MoSeTe [Pmma], freestanding sheet, N = 2 layers by LDA -> hole mass (harmonic mean over directions) 3.818 m_e
scandium indium oxide (ScIn3O6) [Pc] by PBEsol (remark: doubtful) -> hole mass (harmonic mean over directions) 1.721 m_e
beta-CdH2O2 by LDA -> hole mass (harmonic mean over directions) 1.097 m_e
ScInGa3AlN6 [Cm] by AM05 (remark: doubtful) -> hole mass (harmonic mean over directions) 1.237 m_e